DFT results

We ran BEEF-vdW on Sn<sub>2</sub>SiGeSe<sub>8</sub> (space group P-1) and found that its energy of mixing from SnGeSe4 and SnSiSe4 in the C2/m structure is -0.573 meV/atom.